DFT results

Q: What does DFT (LDA) give for tetragonal Ca$_4$Sb$_2$N(100) surface (I4/mmm) (film thickness 7.1 Å) (remark: doubtful: it includes the strain energy of another functional's geometry)?
A: The surface energy is 0.88 J/m².

Task: estimate the PBEsol+DMFT result for orthorhombic CoNi$_2$Te$_2$ (Ibam).
Answer: maximum dynamically screened moment of a d shell in the paramagnetic state 0.148 μB, largest instantaneous d-shell moment m$_{inst}$ 1.396 μB and quasiparticle mass enhancement 1.497

Task: estimate the HSE03 result for the (11-20) surface of CrTiHfN3 (P3m1) (6.1 Å film) (remark: not the ground state; doubtful: this k-mesh is coarse for a metal).
Answer: E$_{vac}$ − E$_F$ 3.16 eV

Task: estimate the DFT-PBEsol result for a (001)-cut slab of Nb$_2$W (about 10 Å thick, with silicon in place of the outermost niobium).
Answer: average DOS within approximately ±0.2 eV of the Fermi level 0.662 states/eV per atom

Task: estimate the SG4 result for orthorhombic PdCu$_5$Zn$_6$(010) surface (Cmmm) (film thickness 5.7 Å).
Answer: E$_{vac}$ − E$_F$ 4.34 eV

Task: estimate the r2SCAN+SOC result for K substituting for Sr in SrRuCoAs2 (I-4m2) (1 in 5).
Answer: average DOS within approximately ±0.4 eV of the Fermi level 0.373 states/eV per atom

Task: estimate the SOGGA result for substitutional Li on the Cu site ($\mathrm{Li_{Cu}}$) (next to 10 Cu and 2 Ni) in tetragonal NiCu$_8$ (I4/mmm) (site fraction 1/24) (remark: doubtful: it includes the strain energy of another functional's geometry).
Answer: ΔE$_{sub}$ 0.06 eV

Q: What does hybrid DFT (HSE06) give for a neutral As vacancy ($\mathrm{V_{As}}$) in hexagonal Sc$_3$As$_2$Te (P6$_3$/mmc) (48-atom supercell)?
A: The average DOS within approximately ±0.4 eV of the Fermi level is 0.296 states/eV per atom.

Q: What does DFT (LDA) give for a neutral Ge vacancy ($\mathrm{V_{Ge}}$) (site 10 of 10) in triclinic Ge$_{10}$Si$_5$C (P1) (32-atom supercell)?
A: The average DOS within approximately ±0.4 eV of the Fermi level is 0.116 states/eV per atom.

Task: estimate the hybrid DFT (HSE06) result for substitutional F on the O site ($\mathrm{F_{O}}$) (site 3 of 4) in orthorhombic SrB$_4$O$_7$ (Pmn2$_1$) (site fraction 1/28).
Answer: lattice parameter along the a axis 10.79 Å, b-axis lattice constant 4.505 Å, unit cell dimension c 4.216 Å, average nearest-neighbor distance at the 2-coordinate dopant site 1.800 Å and relative variation of the volume per atom 1.979 %

Q: What does MACE-MPA-0 (machine-learned potential) give for monoclinic Y$_5$GaGe$_3$ (Cm)?
A: The atomic volume is 24.2 Å3/atom.

Task: estimate the PBEsol+DMFT result for a sheet of MnS2 (P-3m1) (3 layers).
Answer: maximum dynamically screened moment of a d shell in the paramagnetic state 2.953 μB and largest instantaneous d-shell moment m$_{inst}$ 3.218 μB

Task: estimate the AK13 result for substitutional Bi on the Se site ($\mathrm{Bi_{Se}}$) in tetragonal Ag$_2$InBSe$_4$ (I$\bar{4}$) (site fraction 1/16).
Answer: total spin moment per cell 1 μB

Task: estimate the PBEsol+U+SOC result for hexagonal TmPtP (P$\bar{6}$m2).
Answer: average DOS within approximately ±0.2 eV of the Fermi level 0.965 states/eV per atom, largest local magnetic moment (spin contribution) 1.668 μB and maximum magnitude of the site-projected orbital moment 2.972 μB

Q: What does DFT-PBEsol give for orthorhombic CaYRhGa(010) surface (Amm2) (film thickness 6.0 Å)?
A: The surface energy is 1.09 J/m².

Q: What does DFT (r2SCAN) give for tetragonal Sn$_3$Ge$_2$Si(100) surface (I$\bar{4}$m2) (6.5-Å-thick slab passivated with hydrogen)?
A: The ionization energy is 4.77 eV.

Q: What does hybrid DFT (HSE06) give for the (010) surface of Pb2CdSeTe2 (Imm2) (6.2 Å film)?
A: The ionization energy is 4.81 eV.

Task: estimate the PET-OMat-S (machine-learned potential) result for cubic MgPtAs (F$\bar{4}$3m) (remark: without LO-TO splitting).
Answer: highest Γ-point phonon frequency 248 cm-1

Task: estimate the SevenNet-0 (machine-learned potential) result for orthorhombic Fe$_3$CoNi$_{12}$ (Amm2).
Answer: Hill-averaged shear modulus G$_H$ 59.68 GPa, Young's modulus E in the Hill approximation 161.7 GPa, ω$_{max}$(Γ) of the simulation cell 307.1 cm-1, ΔH$_{mix}$ relative to CoNi$_3$ (I4/mmm) and FeNi$_3$ (I4/mmm) 2.854 meV per atom, Hill-averaged Poisson ratio 0.355 and polycrystalline P-wave velocity 5.488 km/s

Q: What does DFT-PBEsol give for a (10$\bar{1}$0)-cut slab of Rb$_2$LiCrI$_6$ (≈14-Å-thick layer with the outermost I substituted by Cl, indices in the ordered crystal's lattice basis)?
A: The average distance from each atom to its closest neighbor is 2.797 Å, the thickness between the outermost atoms is 10.35 Å and the substituent–host NN distance in the slab is 2.328 Å.

Task: estimate the HSE12 result for orthorhombic Sc$_2$InAl$_2$N$_5$ (Imm2).
Answer: calculated bandgap energy 2.98 eV

Task: estimate the DFT (r2SCAN) result for monoclinic Ir$_2$Co$_2$NiAl$_5$(110) surface (P2/m) (film thickness 7.9 Å).
Answer: average distance from each atom to its closest neighbor 2.422 Å, slab thickness d between the centres of the outermost atoms 7.142 Å and closest atom–atom distance 2.314 Å

Q: What does hybrid DFT (HSE06) give for a neutral Sn vacancy (6-fold site) in SrSn2Te3 (Pmc21) (24-atom cell, from the pure elements) (remark: doubtful: it includes the strain energy of another functional's geometry)?
A: The energy of formation is 0.99 eV.

Q: What does PET-OMat-S+D3(BJ) (machine-learned potential) give for substitutional Hf on the Sc site ($\mathrm{Hf_{Sc}}$) in monoclinic Li$_2$YScSe$_4$ (P2/m) (site fraction 1/4)?
A: The ΔE$_{sub}$ is 1.19 eV.